{"formula": "Mg₂Zr₃O₈", "sg": "C2/m", "case": "vanadium replacing Zr (site 2 of 2), sublattice concentration 1/6", "xc": "vdW-DF2", "remark": "doubtful: it includes the strain energy of another functional's geometry", "substitution energy [eV]": 3.5}
{"formula": "Ca₃W₂N₆", "sg": "I4/mmm", "xc": "HSE06", "remark": "doubtful: it includes the strain energy of another functional's geometry", "energy of formation [eV/atom]": -0.9}
{"formula": "TiF3", "sg": "Pm-3m", "case": "Cl substituting for F, 1 in 24", "xc": "r2SCAN", "density of states within about 0.4 eV of the Fermi level [states/eV per atom]": 0.339, "spin polarisation near the Fermi level [%]": 99.66, "net spin moment of the cell [μB]": 8, "largest spin moment on one atom [μB]": 0.894}
{"formula": "NaGdS2", "sg": "R-3m", "case": "neutral Na interstitial, 28-atom cell", "xc": "HSE06", "net spin moment of the cell [μB]": 50, "largest spin moment on one atom [μB]": 6.921}